Calculated properties

Calculations on Cs2 O3 Sn2 (I2_13, #199) with r²SCAN+rVV10 shifted to the HSE06 gap yield a direct absorption at 589 nm of 0.00 per μm and an efficiency of an ideal solar cell 0.5 μm thick by direct absorption of 18.5 %.
Calculations on Br12 Cs4 Mn3 Tl1 (Im-3m, #229) with r²SCAN+U+rVV10 shifted to the HSE06 gap yield a direct absorption at 589 nm of 9.2 per μm and an efficiency of an ideal solar cell 0.5 μm thick by direct absorption of 11.7 %.
Calculations on Sr2NiRhO6 (Fm-3m) with r²SCAN+U shifted to the HSE06 gap yield a direct absorption at 589 nm of 39 per μm and an efficiency of an ideal solar cell 0.5 μm thick by direct absorption of 28.6 %.
With r²SCAN shifted to the HSE06 gap, we obtain for F6 Hg2 O1 Zn2 (Fd-3m, #227) a direct absorption at 589 nm of 0.00 per μm and an efficiency of an ideal solar cell 0.5 μm thick by direct absorption of 0.3 %.